Calculated properties

With LDA+SOC, we obtain for BaPd2Sb (R-3m) a density of states within about 0.2 eV of the Fermi energy of 0.541 states/eV per atom and a Fermi-surface average of vF of 5.041 10⁵ m/s.
With GGA-PBEsol, we obtain for CGaMo₂ (P6̄m2) a density of states within about 0.2 eV of the Fermi energy of 0.563 states/eV per atom, a Fermi-surface average of vF of 3.770 10⁵ m/s, a polycrystalline shear modulus in the Voigt-Reuss-Hill approximation of 129.6 GPa, a polycrystalline Young's modulus (Hill) of 327.7 GPa, an orientationally averaged unscreened plasma frequency of 4.542 eV and a basal-plane Drude plasma energy ħω_p of 5.098 eV.
Calculations on Fe4HfSi3 (P4/mmm) with DFT-LDA yield a density of states within about 0.2 eV of the Fermi energy of 0.342 states/eV per atom.
With r²SCAN, we obtain for CuIrTi (Cmcm) (at 7.5 GPa) a density of states within about 0.2 eV of the Fermi energy of 0.334 states/eV per atom.
Calculations on B₂CuHf₂ (Cmmm) with DFT-LDA yield a density of states within about 0.2 eV of the Fermi energy of 0.393 states/eV per atom.
Calculations on GeSc₃Te₂ (P3̄m1) (on the lattice of Y3GeTe2) with GGA-PBEsol yield a density of states within about 0.2 eV of the Fermi energy of 0.549 states/eV per atom, an orientationally averaged unscreened plasma frequency of 3.054 eV, a basal-plane Drude plasma energy ħω_p of 3.132 eV, an intraband plasma frequency ωp (E ∥ c) of 2.891 eV, a (ρλ)_avg over directions of 23.31 10⁻¹⁶ Ω m² and an in-plane ρλ product of 22.32 10⁻¹⁶ Ω m².
With GGA-PBEsol, we obtain for InGeSb (R-3m) a density of states within about 0.2 eV of the Fermi energy of 0.190 states/eV per atom, a polycrystalline shear modulus in the Voigt-Reuss-Hill approximation of 18.75 GPa, a polycrystalline Young's modulus (Hill) of 49.44 GPa, a second-order elastic constant C11 of 64.98 GPa, a second-order elastic constant C12 of 36.00 GPa and a second-order elastic constant C13 of 26.63 GPa.
With WC, we obtain for BiCuSn (P6₃mc) (at 2 GPa) a density of states within about 0.2 eV of the Fermi energy of 0.425 states/eV per atom.
With DFT-LDA, we obtain for GeIrZn₂ (P6₃/mmc) a density of states within about 0.2 eV of the Fermi energy of 0.198 states/eV per atom.
With OFR2, we obtain for HfPd₂Sr (P4/mmm) a density of states within about 0.2 eV of the Fermi energy of 0.587 states/eV per atom and a Fermi-surface average of vF of 4.459 10⁵ m/s.
Calculations on TaCoCu4 (F-43m) (on the lattice of TaIrCu4) with DFT-LDA yield a density of states within about 0.2 eV of the Fermi energy of 0.411 states/eV per atom and a largest single-site spin moment (m_max) of 0.000 Bohr magnetons.
With r²SCAN, we obtain for Cu₂Ga₂MgTi (P3̄m1) a density of states within about 0.2 eV of the Fermi energy of 0.315 states/eV per atom, an orientationally averaged unscreened plasma frequency of 4.736 eV, a basal-plane Drude plasma energy ħω_p of 4.618 eV, an intraband plasma frequency ωp (E ∥ c) of 4.965 eV, a (ρλ)_avg over directions of 14.05 10⁻¹⁶ Ω m² and an in-plane ρλ product of 14.30 10⁻¹⁶ Ω m².
With r2SCAN+D3(BJ), we obtain for S₄Sc₃ (I4/mmm) (+1.6% biaxial strain in the (100) plane, other dimensions held) a density of states within about 0.2 eV of the Fermi energy of 0.279 states/eV per atom, an energy relative to the unstrained structure of 7.133 meV/atom and a mean in-plane normal stress in the tension-positive convention of 3.507 GPa.
With LAK, we obtain for FePdPt₂ (P4/mmm) a density of states within about 0.2 eV of the Fermi energy of 0.556 states/eV per atom and a largest single-site spin moment (m_max) of 3.571 Bohr magnetons.
With rev-vdW-DF2, we obtain for MoS₂Te₂Ti (P3m1) (+3% shear strain between [11-20] and [0001]) a density of states within about 0.2 eV of the Fermi energy of 0.377 states/eV per atom.
With r²SCAN, we obtain for Mo3Al5 (Fmm2) (on the lattice of Ti3Al5) a density of states within about 0.2 eV of the Fermi energy of 0.450 states/eV per atom.